## GdCuO₂, (11-20) thin film, roughly 7 angstroms thick, using the ordered phase's crystallographic axes, outermost gadolinium atoms replaced by lanthanum
PBEsol results
max. atomic spin moment ms: 6.817 μB